LaRhIr2 in R-3m by r2SCAN -> free-carrier plasma energy without interband screening 3.28 eV, minimum unscreened plasma energy over polarizations 3.07 eV, lowest-energy plasmon 10.62 eV, LSPR quality factor −ε′/ε″ (λ = 633 nm) 0.17, solar absorptance of an opaque sample 35 %, luminous transmittance of a 10 nm thick film 15 %
Ba2SrBi2 in P4/mbm by r2SCAN+rVV10 -> imaginary part of the interband dielectric function at 0.5 eV 9.9, imaginary part of the interband dielectric function at 0.75 eV 6.9, imaginary part of the interband dielectric function at 1 eV 4.4, imaginary part of the interband dielectric function at 1.25 eV 5.5, imaginary part of the interband dielectric function at 1.5 eV 5.4, imaginary part of the interband dielectric function at 2 eV 7.5
Ta3Ni5Sb5 in C2 by r2SCAN -> cell volume per atom 19.5 Å³/atom
CaBi2O5 in P2_1/c by r2SCAN -> minimum Bi–O interatomic distance 2.00 Å, minimum Ca–O interatomic distance 2.27 Å
AgInSn2 in R3m by r2SCAN -> imaginary part of the interband dielectric function at 3 eV 12, imaginary part of the interband dielectric function at 5 eV 2.8
Zr3Co2CuAl3 in P-62m by r2SCAN -> net magnetic moment μ 0.00 μB/atom
Pd3Ag2 in R-3m by r2SCAN -> g(EF) 0.72 per eV per atom
FeRuAl2 in P2/m by r2SCAN -> g(EF) 0.35 per eV per atom
CaEuPBr in R3m by r2SCAN+rVV10 -> E_form -1.81 eV per atom
CoMnO4 in P-1 by r2SCAN+U -> largest spin magnetic moment in an atom-centered sphere 2.50 μB
(NH4)2C8O4F4 in C2/m by HSE06 -> calculated direct gap Eg^dir 4.47 eV, bandgap calculated with spin–orbit coupling (SOC) 4.28 eV
Ge2IBr3 in C2/m by r2SCAN+rVV10 shifted to the HSE06 gap -> refractive index at 589 nm in a direction 22° from the a axis 2.53, n (λ = 589 nm, E at 19° to c) 2.68, nb(589 nm) 2.73
FeTiTe2 in Pmna by r2SCAN+rVV10 -> absolute value of the spin moment μS at the Fe site (SOC included) 2.76 μB, absolute value of the spin moment μS at the Ti site (SOC included) 0.85 μB
Y5Co2O12 in P1 by r2SCAN+U -> Pugh's ductility index (B/G) 2.12, speed of sound (longitudinal) 7.17 km/s, transverse sound velocity 3.86 km/s, mean sound velocity vm 4.31 km/s, Debye temperature (ΘD) 554 K, minimum lattice thermal conductivity 1.5 W m-1 K-1
K2ReCl5F in I4mm by r2SCAN+rVV10 -> avg. spin mag. moment per Re (own + induced) 3 μB
ZrTiCu in P4/mmm by r2SCAN -> electric field gradient Vzz at Zr -2.73 ×10²¹ V/m², asymmetry parameter of the electric field gradient at Zr 0.00, magnitude of the Zr quadrupole coupling constant 11.6 MHz, highest Zr NQR frequency 3.48 MHz, electric field gradient Vzz at Ti 0.29 ×10²¹ V/m², asymmetry parameter of the electric field gradient at Ti 0.00